We ran PET-OMat-S (machine-learned potential) on Na2LaYTe3S [Pm] and found that its transverse elastic wave velocity in the polycrystal is 1.801 km/s and its elastic-constant Debye temperature TD is 187.9 K.
We ran DFT (PBEsol) on MnPd12Au3 [P4/mmm] (remark: doubtful) and found that its spin polarisation of the electronic states near the Fermi level is 3.84 %.
We ran TPSS on NiAs-type VS [P6_3/mmc, No. 194] and found that its DOS within ~0.4 eV of EF is 0.813 states/eV per atom.
When the (100) surface plane of NiPt2Ti3Si3 [Imm2, No. 44] (film 8.1 angstroms in thickness) is calculated with DFT (PBEsol), the work function Φ is 4.2 eV.
When Pd substituting for Fe in D019 Fe3Ga [P63/mmc] (1 in 18) is calculated with DFT (r2SCAN), the DOS within ~0.4 eV of EF is 0.587 states/eV per atom, the spin polarisation of the electronic states near the Fermi level is -41.99 %, the total spin magnetic moment of the cell is 43.49 Bohr magnetons and the largest atomic spin magnetic moment is 2.771 Bohr magnetons.
When a thin film exposing the (100) face of Nb8Ta (about 10 Å thick, with hafnium in place of the outermost niobium) is calculated with DFT (r2SCAN), the DOS within ~0.2 eV of EF is 1.212 states/eV per atom.
We ran DFT (PBEsol) on Cd3BeTeSe3 [R3m, No. 160] (remark: doubtful) and found that its εs is 11.
We ran r2SCAN+rVV10 on Bi_Si in BaSi2 [P4_332, No. 212] (1/32 substitution) (remark: doubtful: the moment doesn't fit the electron count, so bands are partly filled on this k-mesh) and found that its total spin magnetic moment of the cell is 0.750 Bohr magnetons and its largest atomic spin magnetic moment is 0.049 Bohr magnetons.
When the (10-10) surface plane of ZnCu3Ca2 [P6_3/mmc, No. 194] (film 4.6 angstroms in thickness) is calculated with hybrid DFT (HSE06), the work function Φ is 2.6 eV.
We ran HISS on a thin film exposing the (001) face of W6V5Ta (thickness ≈ 13 Å, indexed as {110} in the underlying cubic cell, Ti substituted for the outermost V) and found that its work function Φ is 5.1 eV.
We ran HSE12 on In8P3AsSb4 [Pm, No. 6] and found that its calculated energy gap between occupied and unoccupied states is 0.095 eV.
When the (001) surface plane of α-cristobalite BeF2 [P4_12_12, No. 92] (film 6.6 angstroms in thickness) is calculated with TPSS, the electron affinity is 2.0 eV.
When the (010) surface plane of TiHf2N [Immm, No. 71] (film 6.1 angstroms in thickness) is calculated with DFT (PBEsol), the work function Φ is 3.4 eV.
When Ge_Si[0] (site 1 of 7) in Ge3Si7C2 [P3m1, No. 156] (periodic cell with 36 atoms) is calculated with hybrid DFT (HSE06), the DOS within ~0.4 eV of EF is 0.057 states/eV per atom.
We ran SevenNet-0 (machine-learned potential) on Al2Ti6O [P-3m1, No. 164] (remark: doubtful: the cell is unstable against strain in DFT) and found that its bulk modulus B0 is 134 GPa.
We ran DFT (PBEsol) on KHTe [P1, No. 1] and found that its lattice constant a is 5.547 Å and its lattice constant b is 5.560 Å.
When S_O (site 3 of 4) in CuK6Si2O8 [P-1, No. 2] (12.5% S-doped) is calculated with DFT (PBEsol), the total spin magnetic moment of the cell is 1 Bohr magnetons and the largest atomic spin magnetic moment is 0.488 Bohr magnetons.
We ran hybrid DFT (HSE06) on Pb_In in Al3InPAs3 [Pmm2, No. 25] (1/4 substitution) and found that its calculated max. energy gap near EF is 0.955 eV and its calculated energy gap between occupied and unoccupied states is 0.000 eV.
We ran r2SCAN+D4 on a neutral O vacancy (site 3 of 4) in Al2Si2O7 [P21/c] (44-atom cell, from the pure elements) (remark: doubtful: it includes the strain energy of another functional's geometry) and found that its defect formation energy is 5.7 eV.
We ran DFT (r2SCAN) on Cu6AlGe [P4/mmm] and found that its DOS within ~0.4 eV of EF is 0.287 states/eV per atom and its energy of mixing ΔE_mix (reference states: Cu3Ge and Cu3Al, both in space group Pm-3m) is 5.735 meV atom⁻¹.
We ran hybrid DFT (HSE06) on Sn3Si3N8 [C2] and found that its lattice constant a is 9.690 Å, its lattice constant b is 7.004 Å and its lattice parameter c is 6.753 Å.
When Mo5V3 [P4/mmm, No. 123] is calculated with hybrid DFT (HSE06), the DOS within ~0.4 eV of EF is 0.481 states/eV per atom.
When a thin film exposing the (11-20) face of Ni2TaP2 (approximately 15 Å thick, indexed in the ordered unit cell, with Pt on the outermost Ni sites) is calculated with vdW-DF-C09, the DOS within ~0.2 eV of EF is 0.559 states/eV per atom.
When Co_Fe (8-fold site) in NiFe3 [P2/m, No. 10] (16.7% Co-doped) is calculated with BEEF-vdW, the DOS within ~0.4 eV of EF is 0.894 states/eV per atom, the spin polarisation of the electronic states near the Fermi level is -58.38 %, the total spin magnetic moment of the cell is 16.06 Bohr magnetons and the largest atomic spin magnetic moment is 2.620 Bohr magnetons.